DFT results

Ca2F3Cl [R3m], (11-20)-oriented surface, d_slab = 5.9 Å by WC (remark: doubtful: it includes the strain energy of another functional's geometry) => surface energy 0.64 J/m²
Cu2GaAlSe4 [I-4], neutral Se_i, 40-atom simulation cell, with respect to the elemental phases by PET-MAD-S 1.6 (machine-learned potential) => formation energy 2.17 eV